DFT results

At the r2SCAN level, an O atom (bonded to 3 Ga; 2.92 Å from the defect) at an O vacancy (charge 0; the missing O was bonded to 2 Ga and 1 Zn; nearest metals Ga at 2.3 Å, Zn at 2.7 Å, Ga at 3.1 Å, Ga at 3.2 Å and Zn at 3.5 Å) in amorphous InGaZnO4 (a-InGaZnO4) (remark: not checked against measurements; a learned potential made the glass; includes a lasting rearrangement of the glass; with the core hole its sign may differ) shows an initial-state O 1s binding-energy shift (relative to its element's mean in the defect-free film) of 0.69 eV and an initial-state O 1s binding-energy shift (relative to the same atom without the defect) of 0.56 eV. According to r2SCAN, an O atom (bonded to 2 In and 1 Ga; 2.89 Å from the defect) at an O vacancy holding two H (charge +2; as one H on metal and a hydroxyl; the missing O was bonded to 3 In; nearest metals In at 2.1 Å, In at 2.5 Å, Zn at 2.8 Å, In at 2.9 Å and Zn at 3.4 Å) in amorphous In-Ga-Zn oxide (In:Ga:Zn = 4:2:3) (remark: not checked against measurements; a learned potential made the glass; without the cell's charged background, about 0.2 eV higher per unit of positive charge; with the core hole its sign may differ) has an initial-state O 1s binding-energy shift (relative to its element's mean in the defect-free film) of -0.04 eV and an initial-state O 1s binding-energy shift (relative to the same atom without the defect) of -0.01 eV. According to r2SCAN, an O atom (bonded to 4 In; 3.52 Å from the defect) at an O vacancy holding one H (charge +1; as H on metal; the missing O was bonded to 3 In and 1 Ga; nearest metals In at 2.0 Å, Ga at 2.0 Å, In at 2.7 Å, In at 3.3 Å and Ga at 3.6 Å) in amorphous In-Ga-Zn-O (In:Ga:Zn = 2:1:1) (remark: not checked against measurements; a learned potential made the glass; without the cell's charged background, about 0.2 eV higher per unit of positive charge; with the core hole its sign may differ) has an initial-state O 1s binding-energy shift (relative to its element's mean in the defect-free film) of -0.02 eV and an initial-state O 1s binding-energy shift (relative to the same atom without the defect) of 0.03 eV. At the r2SCAN level, an O atom (bonded to 1 In, 1 Ga and 2 Zn; 2.97 Å from the defect) at an O vacancy holding one H (charge +1; as H on metal; the missing O was bonded to 2 In and 2 Zn; nearest metals Zn at 1.8 Å, In at 2.1 Å, In at 2.3 Å, Zn at 2.5 Å and In at 3.1 Å) in amorphous In-Ga-Zn-O (In:Ga:Zn = 1:1:2) (remark: not checked against measurements; a learned potential made the glass; without the cell's charged background, about 0.2 eV higher per unit of positive charge; with the core hole its sign may differ) shows an initial-state O 1s binding-energy shift (relative to its element's mean in the defect-free film) of 0.36 eV and an initial-state O 1s binding-energy shift (relative to the same atom without the defect) of 0.35 eV. At the r2SCAN level, an O atom (bonded to 3 In and 1 Ga; 3.84 Å from the defect) at interstitial H (charge -1; as a hydroxyl; nearest metals In at 2.7 Å, In at 2.7 Å, In at 2.7 Å, In at 2.8 Å and In at 2.9 Å) in amorphous indium gallium oxide with an atomic In:Ga ratio of 3:1 (remark: not checked against measurements; a learned potential made the glass; it may ionize in a larger cell; metals trap two of the electrons, and in HSE06 such forms are almost never as stable as charge +1; without the cell's charged background, about 0.2 eV higher per unit of positive charge; with the core hole its sign may differ) shows an initial-state O 1s binding-energy shift (relative to its element's mean in the defect-free film) of 0.45 eV and an initial-state O 1s binding-energy shift (relative to the same atom without the defect) of 0.34 eV. At the r2SCAN level, an O atom (bonded to 3 Ga; 2.96 Å from the defect) at interstitial H (charge -1; as a hydroxyl; nearest metals Ga at 2.4 Å, In at 2.5 Å, Ga at 3.0 Å, In at 3.3 Å and Ga at 3.3 Å) in amorphous In-Ga-Zn-O (In:Ga:Zn = 1:2:1) (remark: not checked against measurements; a learned potential made the glass; metals trap two of the electrons, and in HSE06 such forms are almost never as stable as charge +1; includes a lasting rearrangement of the glass; without the cell's charged background, about 0.2 eV higher per unit of positive charge; with the core hole its sign may differ) shows an initial-state O 1s binding-energy shift (relative to its element's mean in the defect-free film) of -0.20 eV and an initial-state O 1s binding-energy shift (relative to the same atom without the defect) of 0.02 eV. At the r2SCAN level, an O atom (bonded to 3 In and 1 Ga; 2.76 Å from the defect) at an O vacancy holding one H (charge +1; as H on metal; the missing O was bonded to 4 In; nearest metals In at 2.0 Å, In at 2.3 Å, In at 2.6 Å, In at 2.7 Å and Ga at 3.4 Å) in amorphous In-Ga-Zn-O (In:Ga:Zn = 10:1:1) (remark: not checked against measurements; a learned potential made the glass; without the cell's charged background, about 0.2 eV higher per unit of positive charge; with the core hole its sign may differ) shows an initial-state O 1s binding-energy shift (relative to its element's mean in the defect-free film) of 0.79 eV and an initial-state O 1s binding-energy shift (relative to the same atom without the defect) of 0.11 eV. At the r2SCAN level, an O atom (bonded to 2 In, 1 Ga and 1 Zn; 2.60 Å from the defect) at an O vacancy holding one H (charge -1; as H on metal; the missing O was bonded to 2 In and 2 Zn; nearest metals Zn at 2.0 Å, In at 2.1 Å, In at 2.3 Å, Zn at 2.4 Å and Ga at 2.7 Å) in amorphous In-Ga-Zn-O (In:Ga:Zn = 2:1:2) (remark: not checked against measurements; a learned potential made the glass; it may ionize in a larger cell; metals trap two of the electrons, and in HSE06 such forms are almost never as stable as charge +1; without the cell's charged background, about 0.2 eV higher per unit of positive charge; with the core hole its sign may differ) shows an initial-state O 1s binding-energy shift (relative to its element's mean in the defect-free film) of 0.30 eV and an initial-state O 1s binding-energy shift (relative to the same atom without the defect) of -0.01 eV.